First-principles data

1. Ba2Au (space group P-3m1), +1.5% shear strain between [11-20] and [0001]: r²SCAN+SOC density of states within about 0.2 eV of the Fermi level 0.830 states/eV per atom, mean Fermi velocity 4.005 10⁵ m/s, energy relative to the unstrained cell 0.126 meV/atom, shear stress 0.056 GPa
2. ordered Hf0.5Zr1.5Ag (space group P4mm): DFT-PBEsol density of states within about 0.2 eV of the Fermi level 0.617 states/eV per atom
3. HfNiCuIn (space group F-43m): HISS+SOC density of states within about 0.2 eV of the Fermi level 0.271 states/eV per atom, mean Fermi velocity 6.243 10⁵ m/s, shear modulus (Hill average) 67.57 GPa, Young's modulus (Hill average) 176.1 GPa, elastic constant C11 203.5 GPa, elastic constant C12 121.5 GPa
4. ZrAgGa (space group I4mm): hybrid DFT (HSE06) density of states within about 0.2 eV of the Fermi level 0.308 states/eV per atom, mean Fermi velocity 6.440 10⁵ m/s
5. ZnGa3 (space group P-6m2), on the lattice of ZnAl3: HISS density of states within about 0.2 eV of the Fermi level 0.315 states/eV per atom, mean Fermi velocity 11.57 10⁵ m/s
6. SrPdAg4 (space group F-43m): vdW-DF2 density of states within about 0.2 eV of the Fermi level 0.280 states/eV per atom
7. Zr4In3 (space group P6/mmm): DFT (r2SCAN) density of states within about 0.2 eV of the Fermi level 0.368 states/eV per atom, shear modulus (Hill average) 75.92 GPa, Young's modulus (Hill average) 183.4 GPa, elastic constant C11 210.7 GPa, elastic constant C12 49.65 GPa, elastic constant C13 52.73 GPa
8. titanium trialuminide (TiAl3) (space group Pm-3m), at 12 GPa: DFT-PBEsol density of states within about 0.2 eV of the Fermi level 0.543 states/eV per atom, mean Fermi velocity 5.449 10⁵ m/s
9. Zr2SbS (space group R3m), on the lattice of Ti2SbS: OFR2 density of states within about 0.2 eV of the Fermi level 0.475 states/eV per atom, mean Fermi velocity 5.901 10⁵ m/s
10. AuZn (space group P-6m2): rev-vdW-DF2 density of states within about 0.2 eV of the Fermi level 0.379 states/eV per atom
11. nickel trifluoride (NiF3) (space group Pm-3m), on the lattice of TiF3: optB88-vdW (remark: doubtful) density of states within about 0.2 eV of the Fermi level 1.497 states/eV per atom, largest spin moment on one atom 1.197 μB
12. ordered In0.8Ga0.2P0.2Sb0.8 (space group R3m): optB86b-vdW density of states within about 0.2 eV of the Fermi level 0.051 states/eV per atom
13. Au2ZnSb (space group R3m): WC density of states within about 0.2 eV of the Fermi level 0.361 states/eV per atom, mean Fermi velocity 8.811 10⁵ m/s
14. Ti2GaN (space group R-3m), +1.5% shear strain between [1-100] and [0001]: DFT (r2SCAN) density of states within about 0.2 eV of the Fermi level 0.406 states/eV per atom, mean Fermi velocity 3.551 10⁵ m/s, energy relative to the unstrained cell 0.930 meV/atom, shear stress 1.552 GPa
15. Sr3CdIn2 (space group P4/mmm): DFT (LDA) density of states within about 0.2 eV of the Fermi level 0.644 states/eV per atom
16. LaPtNiSi (space group R3m): HISS+SOC density of states within about 0.2 eV of the Fermi level 0.333 states/eV per atom, mean Fermi velocity 7.406 10⁵ m/s
17. diniobium carbide (Nb2C) (space group P-31m), on the lattice of W2C: DFT-PBEsol density of states within about 0.2 eV of the Fermi level 0.475 states/eV per atom
18. ZrAuAl (space group P6_3/mmc), -1.5% uniaxial strain along [11-20]: hybrid DFT (HSE06) density of states within about 0.2 eV of the Fermi level 0.352 states/eV per atom, energy relative to the unstrained cell 2.602 meV/atom, uniaxial stress, positive in tension -3.279 GPa
19. ZrV5 (space group Cmmm): DFT-PBEsol density of states within about 0.2 eV of the Fermi level 1.732 states/eV per atom, shear modulus (Hill average) 19.90 GPa, Young's modulus (Hill average) 57.32 GPa, Drude plasma energy (mean over directions) 5.167 eV, resistivity times mean free path, ρλ (mean over directions) 5.793 10⁻¹⁶ Ω m², Poisson's ratio (Hill average) 0.440
20. TiAl5 (space group Amm2): hybrid DFT (HSE06) density of states within about 0.2 eV of the Fermi level 0.428 states/eV per atom
21. ZrW (space group Fd-3m): DFT (r2SCAN) density of states within about 0.2 eV of the Fermi level 1.065 states/eV per atom, mean Fermi velocity 5.387 10⁵ m/s
22. HfTaB4 (space group P6/mmm), on the lattice of HfZrB4: AM05 density of states within about 0.2 eV of the Fermi level 0.233 states/eV per atom
23. Y4Au3Li (space group P4/mmm), +2.4% biaxial strain in the (001) plane, other dimensions held: DFT-PBEsol density of states within about 0.2 eV of the Fermi level 0.698 states/eV per atom, energy relative to the unstrained cell 12.84 meV/atom, mean in-plane stress, positive in tension 3.574 GPa
24. L12 Pt3In, +2.25% uniaxial strain along [111], other dimensions held: DFT (r2SCAN) density of states within about 0.2 eV of the Fermi level 0.750 states/eV per atom, mean Fermi velocity 4.053 10⁵ m/s, energy relative to the unstrained cell 7.996 meV/atom, uniaxial stress, positive in tension 6.737 GPa